{"compound": "SiGe", "space_group": "No. 44", "system": "neutral point defect V_Ge (next to 2 Ge and 2 Si), 32-atom cell, Ge-rich", "method": "rVV10", "remark": "doubtful: it includes the strain energy of another functional's geometry", "defect formation enthalpy ΔH_f [eV]": 2.11}
{"compound": "Hf3Zr4TiN8", "space_group": "No. 8", "system": "neutral point defect V_Hf (site 3 of 3), 48-atom cell, from the pure elements", "method": "PBEsol", "defect formation enthalpy ΔH_f [eV]": 2.82}
{"compound": "Sc2Cu3Al", "space_group": "No. 194", "system": "neutral point defect Al_Sc, 36-atom cell, from the pure elements", "method": "r2SCAN", "defect formation enthalpy ΔH_f [eV]": 0.26}
{"compound": "Hf3NbCN2", "space_group": "No. 44", "system": "neutral point defect V_Hf (site 2 of 3), 35-atom cell, from the pure elements", "method": "r2SCAN", "defect formation enthalpy ΔH_f [eV]": 2.81}
{"compound": "In4Ga3AlSb8", "space_group": "No. 8", "system": "neutral point defect O_i, 32-atom cell, from the pure elements", "method": "r2SCAN+rVV10", "remark": "doubtful: it includes the strain energy of another functional's geometry", "defect formation enthalpy ΔH_f [eV]": -2.42}
{"compound": "Y6Si2PTe3", "space_group": "No. 12", "system": "neutral point defect V_Si, 36-atom cell, from the pure elements", "method": "PBEsol", "defect formation enthalpy ΔH_f [eV]": 2.13}
{"compound": "Ge7S2Se2Te3", "space_group": "Cm", "system": "neutral Cu interstitial, 56-atom cell, from the pure elements", "method": "HSE06", "remark": "doubtful: it includes the strain energy of another functional's geometry", "defect formation enthalpy ΔH_f [eV]": 1.65}
{"compound": "In2Ga5Sb7", "space_group": "R3m", "system": "neutral Ga vacancy (site 4 of 5), 42-atom cell, from the pure elements", "method": "r2SCAN+D3(BJ)-ATM", "remark": "doubtful: it includes the strain energy of another functional's geometry", "defect formation enthalpy ΔH_f [eV]": 2.55}
{"compound": "Ta15Ru", "space_group": "Pm-3m", "system": "neutral Ta vacancy (site 1 of 4), 32-atom cell, Ru-rich", "method": "SG4", "remark": "doubtful: it includes the strain energy of another functional's geometry", "defect formation enthalpy ΔH_f [eV]": 3.87}
{"compound": "In5Al3P7As", "space_group": "No. 160", "system": "neutral point defect As_P (site 2 of 7), 64-atom cell, from the pure elements", "method": "PET-OMat-S (machine-learned potential)", "defect formation enthalpy ΔH_f [eV]": 0.22}
{"compound": "VPd14Ga", "space_group": "No. 123", "system": "neutral point defect v_Pd (site 5 of 5), 32-atom cell, from the pure elements", "method": "r2SCAN+rVV10", "remark": "doubtful: it includes the strain energy of another functional's geometry", "defect formation enthalpy ΔH_f [eV]": 1.41}
{"compound": "Ir2Co2PtAl5", "space_group": "C2/m", "system": "neutral Al vacancy (next to 6 Al, 3 Co, 3 Ir and 2 Pt), 30-atom cell, from the pure elements", "method": "PBEsol", "remark": "doubtful: it relaxed to a cell whose proportions differ from the given one's by over 8%", "defect formation enthalpy ΔH_f [eV]": 2.74}
{"compound": "HfPt7", "space_group": "No. 12", "system": "neutral point defect V_Hf, 32-atom cell, Pt-rich", "method": "PET-OMat-S (machine-learned potential)", "defect formation enthalpy ΔH_f [eV]": 0.54}
{"compound": "LaRhIn", "space_group": "No. 157", "system": "neutral point defect La_In, 27-atom cell, from the pure elements", "method": "rev-vdW-DF2", "remark": "doubtful: it includes the strain energy of another functional's geometry", "defect formation enthalpy ΔH_f [eV]": 0.62}
{"compound": "CrS2", "space_group": "R3m", "system": "neutral O interstitial, 48-atom cell, S-rich", "method": "LDA", "remark": "doubtful: it includes the strain energy of another functional's geometry", "defect formation enthalpy ΔH_f [eV]": -1.21}
{"compound": "K2Pb2AsSb", "space_group": "No. 156", "system": "neutral point defect V_Sb, 24-atom cell, from the pure elements", "method": "HSE06", "remark": "doubtful: it includes the strain energy of another functional's geometry", "defect formation enthalpy ΔH_f [eV]": 1.79}
{"compound": "Zr4Co7Ge3Si3", "space_group": "No. 160", "system": "neutral point defect V_Zr (13-fold site), 34-atom cell, from the pure elements", "method": "BEEF-vdW", "remark": "doubtful: it includes the strain energy of another functional's geometry", "defect formation enthalpy ΔH_f [eV]": 3.60}
{"compound": "CaPd6Cu6", "space_group": "No. 12", "system": "neutral point defect Cu_Pd (site 3 of 3), 26-atom cell, from the pure elements", "method": "r2SCAN", "defect formation enthalpy ΔH_f [eV]": 0.48}
{"compound": "NiIn5", "space_group": "No. 140", "system": "neutral point defect V_Ni, 24-atom cell, In-rich", "method": "PET-OMat-S (machine-learned potential)", "defect formation enthalpy ΔH_f [eV]": 0.44}
{"compound": "In3Al2NP4", "space_group": "No. 8", "system": "neutral point defect In_i, 30-atom cell, from the pure elements", "method": "PET-OMat-S (machine-learned potential)", "defect formation enthalpy ΔH_f [eV]": 3.21}
{"compound": "BaSr3Zn2", "space_group": "No. 12", "system": "neutral point defect V_Zn (site 1 of 2), 36-atom cell, from the pure elements", "method": "r2SCAN+SOC", "remark": "doubtful: it includes the strain energy of another functional's geometry", "defect formation enthalpy ΔH_f [eV]": 0.67}
{"compound": "CaLaGaSi", "space_group": "No. 38", "system": "neutral point defect Si_i, 28-atom cell, from the pure elements", "method": "r2SCAN", "defect formation enthalpy ΔH_f [eV]": 1.21}
{"compound": "La2RhAl4Ge2", "space_group": "No. 12", "system": "neutral point defect H_i, 36-atom cell, from the pure elements", "method": "AM05", "remark": "doubtful: it includes the strain energy of another functional's geometry", "defect formation enthalpy ΔH_f [eV]": -0.66}
{"compound": "Ag8Ga", "space_group": "No. 139", "system": "neutral point defect H_i, 27-atom cell, Ga-rich", "method": "r2SCAN", "defect formation enthalpy ΔH_f [eV]": 0.75}